First-principles data

SiC (carborundum) (space group No. 186), substitutional In on the Si site at the (3,1) single Shockley stacking fault on the (0001) plane, 4H polytype, Zhdanov numbers counted towards the Si face, charge -1 by r2SCAN (VASP) (remark: not checked against measurements; uncertain by about 0.005 eV from the potential step across the fault) => segregation energy (on the site nearest the fault plane, negative if bound, from the bulk's hexagonal site, from the side of the polar fault on which the guest's energy is lower) 0.026 eV, segregation energy (on the lowest site near the fault, negative if bound, from the bulk's hexagonal site, from the side of the polar fault on which the guest's energy is lower) -0.068 eV